First-principles data

Crystal & Space group & Case & experiment & Method & Reflectance at 589 nm [%] & Refractive index at 589 nm & Extinction coefficient at 589 nm & Refractive index at 193 nm & Extinction coefficient at 193 nm \\
\hline
1T-TiSe2 & - & +0.75% axial strain in the [1-100] direction & unstrained TiSe2 (P-3m1): refractive index 5.92 & rev-vdW-DF2 & 29.86 & 2.345 & 1.478 & 0.926 & 1.437 \\
V2MoSn & Ama2, no. 40 & - & - & DFT (PBEsol) & 61.65 & 3.864 & 4.080 & 1.654 & 2.043 \\
Co4IrPtNi2Al8 & Fmm2 & - & - & DFT (PBEsol) & 45.74 & 2.431 & 2.480 & 2.188 & 2.295 \\
MoPt2Co & Cmcm, no. 63 & - & - & DFT (PBEsol) & 65.42 & 4.630 & 4.676 & 1.182 & 2.258 \\